First-principles data

DFT (r2SCAN) predicts that orthorhombic Ta1 Ti1 Zn1 (Cmme) has a 3d orbital population per Ti atom (occupied states) of 3.0, an occupied Ti 3d band centre relative to E_F of -1.36 eV, a 5d orbital population per Ta atom (occupied states) of 4.1, an occupied Ta 5d band centre relative to E_F of -1.76 eV, a 3d orbital population per Zn atom (occupied states) of 10 and an occupied Zn 3d band centre relative to E_F of -7.55 eV.
r²SCAN+rVV10 predicts that orthorhombic Br3 Rb1 Tl2 (Immm) has a 4p orbital population per Rb atom (occupied states) of 6.0, an occupied Rb 4p band center relative to the valence band maximum of -9.78 eV, a 6s orbital population per Tl atom (occupied states) of 2.0, an occupied Tl 6s band center relative to the valence band maximum of -3.65 eV, a 6p orbital population per Tl atom (occupied states) of 0.8 and a 4p orbital population per Br atom (occupied states) of 5.5.
DFT (r2SCAN) gives orthorhombic Sc5 Zn6 Zr1 (Cmmm) a 3d orbital population per Sc atom (occupied states) of 2.1, an occupied Sc 3d band centre relative to E_F of -1.56 eV, a 4d orbital population per Zr atom (occupied states) of 3.6, an occupied Zr 4d band centre relative to E_F of -1.62 eV, a 3d orbital population per Zn atom (occupied states) of 9.9 and an occupied Zn 3d band centre relative to E_F of -7.23 eV.
DFT (r2SCAN) predicts that tetragonal Ba1 Ge2 In1 Pd1 (I4mm) has a 5p orbital population per Ba atom (occupied states) of 5.9, an occupied Ba 5p band centre relative to E_F of -13.47 eV, a 4d orbital population per Pd atom (occupied states) of 9.3, an occupied Pd 4d band centre relative to E_F of -3.39 eV, a 5s orbital population per In atom (occupied states) of 1.3 and an occupied In 5s band centre relative to E_F of -5.28 eV.
DFT (r2SCAN) predicts that monoclinic Al3 Pd1 Ti6 (P21/m) has a 3d orbital population per Ti atom (occupied states) of 2.9, an occupied Ti 3d band centre relative to E_F of -1.31 eV, a 4d orbital population per Pd atom (occupied states) of 9.2, an occupied Pd 4d band centre relative to E_F of -3.64 eV, a 3p orbital population per Al atom (occupied states) of 2.5 and an occupied Al 3p band centre relative to E_F of -2.70 eV.
r²SCAN+rVV10 predicts that orthorhombic Cs1 Ni1 Te3 U1 (Cmcm) has a 5p orbital population per Cs atom (occupied states) of 6.0, an occupied Cs 5p band centre relative to E_F of -9.03 eV, a 3d orbital population per Ni atom (occupied states) of 8.8, an occupied Ni 3d band centre relative to E_F of -1.61 eV, a 6d orbital population per U atom (occupied states) of 2.6 and a 5f orbital population per U atom (occupied states) of 3.0.
DFT (r2SCAN) predicts that orthorhombic Al1 La3 Zn1 (Cmcm) has a 5d orbital population per La atom (occupied states) of 2.4, an occupied La 5d band centre relative to E_F of -1.42 eV, a 4f orbital population per La atom (occupied states) of 0.1, an occupied La 4f band centre relative to E_F of -0.83 eV, a 3d orbital population per Zn atom (occupied states) of 9.9 and an occupied Zn 3d band centre relative to E_F of -7.20 eV.
r²SCAN+rVV10 gives monoclinic As1 Se3 Te2 Y6 (C2/m) a 4d orbital population per Y atom (occupied states) of 2.2, a 4s orbital population per As atom (occupied states) of 1.5, an occupied As 4s band centre relative to E_F of -11.59 eV, a 4p orbital population per As atom (occupied states) of 3.9, an occupied As 4p band centre relative to E_F of -3.48 eV and a 5s orbital population per Te atom (occupied states) of 1.6.